Q: What does r2SCAN give for 1T'-TaTe2 (space group C2/m)?
A: The formation energy is -0.42 eV per atom.

Task: estimate the r2SCAN result for Mn4Ni2In intermetallic (space group P4/mmm, no. 123).
Answer: formation energy -0.03 eV per atom

Q: What does PBE give for GdMg5Cu2 (space group Immm)?
A: The formation energy is -0.10 eV per atom.

Task: estimate the r2SCAN result for caesium metaphosphate (space group P21, no. 4).
Answer: formation energy -2.43 eV per atom
In experiments on CsPO3 (phase not stated), the formation enthalpy is -296.7 kcal/mol, or -2.573 eV/atom (298 K).

Q: What does r2SCAN give for sodium tetrahydrogallate (space group I-4, no. 82)?
A: The formation energy is -0.14 eV per atom.

Q: What does r2SCAN give for LiPaO3 (lithium protactinium oxide) (space group R3c, no. 161)?
A: The formation energy is -3.38 eV per atom.

Task: estimate the r2SCAN+rVV10 result for Tl2C6S (space group P-3m1).
Answer: formation energy -0.11 eV per atom

Q: What does r2SCAN0 give for barium hexafluoroplumbate(IV) (space group R-3m, no. 166)?
A: The formation energy is -3.00 eV per atom.

Q: What does PBE give for Sr2Be2SbAs3 (space group Imm2)?
A: The formation energy is -0.62 eV per atom.

Q: What does r2SCAN give for ThIr2Ge2 (thorium iridium germanide) (space group P4/nmm, no. 129)?
A: The formation energy is -0.89 eV per atom.

Q: What does r2SCAN give for Gd2VO8As (space group I-4m2, no. 119)?
A: The formation energy is -2.91 eV per atom.

Task: estimate the r2SCAN+rVV10 result for zirconium fluoride (space group I4/mmm, no. 139).
Answer: formation energy -3.95 eV per atom
In the lab, ZrF4 (β, monoclinic, C2/c) shows a formation enthalpy of -456.8 kcal/mol (single crystal, 298.15 K).

Q: What does r2SCAN give for NaCuO (sodium copper oxide) (space group I4/mmm, no. 139)?
A: The formation energy is -1.10 eV per atom.

Q: What does PBE give for K2S3O10 (space group C2)?
A: The formation energy is -1.50 eV per atom.

Q: What does r2SCAN+rVV10 give for Zr3N3SeCl (space group R-3m, no. 166)?
A: The formation energy is -2.04 eV per atom.

Q: What does r2SCAN+U give for Ni6MnO7 (nickel manganese oxide) (space group C2/m, no. 12)?
A: The formation energy is -1.34 eV per atom.